First-principles data

* FeMgLiO3 (Imm2), uniaxial [001] strain of -0.75%: SCAN net magnetization 0.00 Bohr magnetons per atom
* Co2Ag3Al2 (C2/m), -0.8% biaxial strain in the (001) plane: MACE-MPA-0 (machine-learned potential) energy difference ΔE with respect to the unstrained lattice 0.482 meV/atom, mean in-plane stress σ∥ (positive = tensile) -0.641 GPa